- tetragonal Ca$_3$Mg$_4$La (110) surface (P4/mmm, no. 123), 8.3 Å film: HSE computed band gap 0.0 eV
- WCr$_2$, (10-10)-oriented film, about 8 Å thick: GGA-PBEsol lattice constant a 4.759 Å, lattice constant b 7.796 Å, mean distance to the nearest neighbour 2.363 Å, height between the outermost atoms 6.972 Å
- YbFe2Ge2 (I4/mmm), (100) surface, 5.8 Å film: HSE (remark: doubtful: it includes the strain energy of another functional's geometry) surface energy 1.2 J/m2
- ordered Mg$_{0.5}$Hg$_{0.5}$I, (11-20)-oriented film, about 8 Å thick (on the ordered crystal's own axes): HISS computed smallest direct gap 2.419 eV